Simulation summary

r2SCAN+rVV10 predicts that Sr2CuCrO3S (P4/nmm) has a net magnetization of 0.38 Bohr magnetons per atom.
GGA-PBEsol predicts that Sc4BBr3Cl2 (C2/m) has a DOS within ~0.2 eV of EF of 0.442 states/eV per atom, a Hill shear modulus of 24.69 GPa, a Young's modulus (Voigt–Reuss–Hill average) of 59.58 GPa, a Poisson's ratio (Hill) of 0.206, a longitudinal sound velocity vl (polycrystalline) of 4.176 km/s and a shear sound speed (polycrystalline) of 2.541 km/s.
mBEEF predicts that La on the Ca site in CaIn2Bi2 (P6_3/mmc) (1 out of 6) (remark: doubtful: it includes the strain energy of another functional's geometry) has a substitutional energy of -0.13 eV.
r²SCAN gives the (110) facet of Rh2NiGe (Fm-3m) (4.2 Å slab) a DOS within ~0.2 eV of EF of 0.719 states/eV per atom and a highest spin moment of any atom of 1.179 μB.
r2SCAN+SOC predicts that the (100) surface of BaAu3Si (I4mm) (4.7 Å film) (remark: doubtful: it includes the strain energy of another functional's geometry) has a surface energy of 0.73 J/m^2.
r²SCAN gives Sn on the Te site in PtTe2 (P-3m1) (5.56% Sn substitution) a DOS within ~0.4 eV of EF of 0.325 states/eV per atom.
r2SCAN+rVV10 predicts that a neutral N interstitial defect in Zr6FeGa2 (P-62m) (27-atom cell, chemical potentials of the pure elements) (remark: doubtful: it includes the strain energy of another functional's geometry) has a ΔEf of -3.09 eV.
SevenNet-l3i5 (machine-learned potential) predicts that a neutral Zn vacancy (site 2 of 2) in Cd3HgZn2Te6 (Pm) (24-atom cell, chemical potentials of the pure elements) has a ΔEf of 1.36 eV.